Simulation summary

1. (CH3)3CN* dissociation to CH3C(CH2)(CH3)N* and H* on Mo/Si-terminated t-MoSi2(110): optB88-vdW//rev-vdW-DF2 (remark: not checked against measurements) reaction energy at infinite separation of the adsorbed species 0.52 eV
2. tungsten substituting for indium together with added hydrogen near the amorphous Al2O3/amorphous In3GaZn2O8 interface, distance from interface 1 into the amorphous In3GaZn2O8: 6.5 Å: r2SCAN meta-GGA (remark: one site in one model; this method missed its lab check) equilibrium O-H bond length, charge state +4 0.995 Å, harmonic O–H stretching wavenumber in charge state +4 3117 cm-1, anharmonically corrected O-H stretching frequency, q = +4 2725 cm-1, harmonic ν̃(O–D) for defect charge +4 2269 cm-1, anharmonic O-D LVM wavenumber, q = +4 2067 cm-1
3. NiSi2 in Fm-3m, free-standing 1.79 nm thick (100) film, 13 atomic layers, both faces Si-terminated, 300 K, current along [001]: PBEsol on rescaled r2SCAN geometries (remark: not checked against measurements) ballistic conductance per width G/W at -0.2 eV relative to the Fermi level 14.9 G₀/nm, ballistic conductance per width G/W at -0.1 eV relative to the Fermi level 15.0 G₀/nm, ballistic conductance per width G/W at +0.1 eV relative to the Fermi level 14.9 G₀/nm, ballistic conductance per width G/W at +0.2 eV relative to the Fermi level 14.8 G₀/nm
4. isolated Mo adatom on Mo(110) with 0.25 ML of Pb substituted into the surface layer: r2SCAN+rVV10 (remark: this method missed its lab check on metal adatoms; the adatom is metastable, as it's lower once it enters or rearranges the surface; the added element's arrangement is assumed) adsorption energy relative to the free atom (negative = bound) -4.009 eV